At the SevenNet-0 (machine-learned potential) level, Sr3Ta2O8 (R-3m) shows a lowest zone-center optical phonon frequency (negative if imaginary) of -102.0 1/cm.